First-principles data

SCAN predicts that Co3NiSi8 in Pmmm (+3% uniaxial strain along [001]) has a N(E) within ~0.4 eV of EF of 0.259 states/eV per atom.

r²SCAN predicts that InAg3O2 in Cmme (at 4 gigapascals) has a N(E) within ~0.4 eV of EF of 0.154 states/eV per atom.

GGA-PBEsol gives NbWO5 in Pmmm a N(E) within ~0.4 eV of EF of 0.301 states/eV per atom.

r²SCAN gives HfW2GeO8 in P4/mmm a N(E) within ~0.4 eV of EF of 0.453 states/eV per atom.

PBE+D3(BJ) gives Mo3ReS8 in P-6m2 (biaxial ε∥ = +3%, (0001) plane) (remark: doubtful) a N(E) within ~0.4 eV of EF of 0.264 states/eV per atom and a spin polarisation of the electronic states near the Fermi level of 17.09 %.

r2SCAN+rVV10 predicts that TaNbW2S8 in Pmm2 (biaxial ε∥ = +4.5%, (010) plane) (remark: doubtful) has a N(E) within ~0.4 eV of EF of 0.369 states/eV per atom.

GGA-PBE predicts that In3Ag5O4 in C2/m has a N(E) within ~0.4 eV of EF of 0.224 states/eV per atom.

r²SCAN predicts that RbFe2Bi2 in I4/mmm (ferromagnetic (001) planes stacked antiferromagnetically) has a N(E) within ~0.4 eV of EF of 0.464 states/eV per atom and a largest single-site spin moment (m_max) of 2.728 Bohr magnetons.

WC gives LiFe6Ga4 in R-3m (-4.5% biaxial strain in the (0001) plane) a N(E) within ~0.4 eV of EF of 0.558 states/eV per atom, a spin polarisation of the electronic states near the Fermi level of -22.81 % and a largest single-site spin moment (m_max) of 1.907 Bohr magnetons.

AM05 predicts that Pb6C5Ge in P3m1 has a N(E) within ~0.4 eV of EF of 0.242 states/eV per atom.

DFT-LDA predicts that Li2SrTa2S7 in I4/mmm (remark: doubtful) has a N(E) within ~0.4 eV of EF of 0.179 states/eV per atom.

GGA-PBEsol predicts that ordered Ta0.5Nb0.5O2 in P-421m (applied [001]–[100] shear of +1.5%) has a N(E) within ~0.4 eV of EF of 0.457 states/eV per atom.

r2SCAN+rVV10 gives Co3Ni2Si10 in R-3m a N(E) within ~0.4 eV of EF of 0.211 states/eV per atom.

r2SCAN+D3(BJ)-ATM predicts that Zr4NbO10 in Immm has a N(E) within ~0.4 eV of EF of 0.319 states/eV per atom.

revPBE predicts that ZrTaCu2 in P4mm (at 6 gigapascals) has a N(E) within ~0.4 eV of EF of 0.887 states/eV per atom.

GGA-PBE predicts that Pt3Pd2Ni3Si4 in Pm (+1% uniaxial strain parallel to [001]) has a N(E) within ~0.4 eV of EF of 0.214 states/eV per atom, a strain-induced change in total energy of 0.658 meV per atom and an axial stress under uniaxial loading (tensile positive) of 1.558 GPa.

PW91 gives Pd5Mg3 in Pbam a N(E) within ~0.4 eV of EF of 0.307 states/eV per atom.

revTPSS predicts that InB6P2Sb5 in R3m has a N(E) within ~0.4 eV of EF of 0.163 states/eV per atom.

r²SCAN gives GaSb in Pa-3 (at 2 gigapascals) a N(E) within ~0.4 eV of EF of 0.136 states/eV per atom and an enthalpy difference with respect to the R-3m structure of -397.9 meV per atom.

PBE+D3 predicts that ordered Sn0.5Ge0.5Se2 in P-3m1 (applied [0001]–[1-100] shear of +1.5%) has a N(E) within ~0.4 eV of EF of 0.282 states/eV per atom, a strain-induced change in total energy of -0.526 meV per atom and a shear component of the stress tensor of -0.160 GPa.

GGA-PBEsol gives Pt2GeSi in Pmc21 a N(E) within ~0.4 eV of EF of 0.259 states/eV per atom.

r²SCAN predicts that Zr3Nb2O10 in C2/m (-2.4% uniaxial strain parallel to [100]) (remark: doubtful: the average over energy may be far from the value at the Fermi level itself, and can even change the other way) has a N(E) within ~0.4 eV of EF of 0.483 states/eV per atom.

MS2 predicts that Sc2FeO3S in P-6m2 (no spin) has a N(E) within ~0.4 eV of EF of 0.621 states/eV per atom.

TPSS gives ordered Sn0.4375Ge0.125Si0.4375 in P3m1 (at 2 gigapascals) a N(E) within ~0.4 eV of EF of 0.163 states/eV per atom.